Formula; Space group; Method; E_form [eV/atom]
tetragonal IrW; P4/mmm; RPA@r²SCAN; -0.28